1. acetic acid adsorbed on amorphous SiO2 with 4.1 F per nm², coverage 0.69 per nm², intact: HSE06-D3//r2SCAN+rVV10 (remark: not checked against measurements; one small patch, and a learned potential made the glass; the surface is metastable, as it has a lower form) energy of adsorption, negative when adsorption is favorable -0.57 eV
2. CH₃ on Ru(0001) with 13.8 preadsorbed O atoms per nm², lateral cell area: 1.02 nm²: RPBE//rev-vdW-DF2 (remark: the same calculation in rev-vdW-DF2 missed its lab check on clean surfaces) Ead (negative = bound) -0.29 eV, change in adsorption energy relative to the clean surface (positive = weaker binding) 1.49 eV
3. H₂ on clean monoclinic HfO₂(1̄11), non-dissociative adsorption, θ = 0.76 nm⁻²: rev-vdW-DF2//r2SCAN+rVV10 energy of adsorption, negative when adsorption is favorable -0.15 eV
4. SiF₂ on the 2×1 reconstructed Si(100) surface terminated by one H per dimer atom, non-dissociative adsorption, θ = 0.85 nm⁻²: RPBE-D3//r2SCAN+rVV10 (remark: not checked against measurements; at best metastable, as a reacted form is lower in r2SCAN+rVV10) energy of adsorption, negative when adsorption is favorable -0.19 eV
5. MoCl₄ on Mo(110) with 10.7 preadsorbed H atoms per nm², lateral cell area: 1.12 nm²: RPBE//rev-vdW-DF2 (remark: the same calculation in rev-vdW-DF2 missed its lab check on clean surfaces; it may split as it lands) Ead (negative = bound) -2.12 eV
6. H₂ on amorphous Al₂O₃ with fluorine at 7.2 per nm², non-dissociative adsorption, θ = 0.90 nm⁻²: rev-vdW-DF2//r2SCAN+rVV10 (remark: not checked against measurements; one small patch, and a learned potential made the glass; the surface is metastable, as it has a lower form) energy of adsorption, negative when adsorption is favorable -0.14 eV
7. GaMe3 adsorbed on Ge(100)-(2×1), with one H on each dimer atom, non-dissociative adsorption, θ = 0.78 nm⁻²: rev-vdW-DF2//r2SCAN+rVV10 (remark: not checked against measurements; at best metastable, as a reacted form is lower in r2SCAN+rVV10) energy of adsorption, negative when adsorption is favorable -0.45 eV
8. dicobalt hexacarbonyl tert-butylacetylene adsorbed on amorphous Si3N4 with 4.3 NH2 and 4.3 NH per nm², coverage 0.43 per nm², intact: HSE06-D3//r2SCAN+rVV10 (remark: not checked against measurements; one small patch, and a learned potential made the glass; the surface is metastable, as it has a lower form) energy of adsorption, negative when adsorption is favorable -0.98 eV
9. NH₃ precursor or reactant on a fluorinated hexagonal wurtzite ZnO(101̄0) surface with 11.9 fluorine atoms per nm², non-dissociative adsorption, θ = 0.75 nm⁻²: ωB97M-V//r2SCAN+rVV10 (remark: not checked against measurements; the surface is metastable, as it has a lower form; a bond of the surface opens) energy of adsorption, negative when adsorption is favorable -1.34 eV
10. CH₂CHOH on Cu(111): rev-vdW-DF2 (remark: this method missed its lab check) Ead (negative = bound) -0.49 eV, ΔEf (vs. CH₄(g), H₂O(g), H₂(g)) 2.47 eV